First-principles data

Compound, Symmetry, Theory, Computed Eg [eV]
Mg2GeSiN4, I-4, HSE06 hybrid DFT, 4.78
Gd12Nb3VO28, C2/m, r2SCAN meta-GGA, 1.93
potassamide (KNH2), "P21/m, #11", HSE06 hybrid DFT, 3.56
Ga8As7P, "F-43m, #216", an optimally tuned hybrid with spin-orbit coupling, 1.46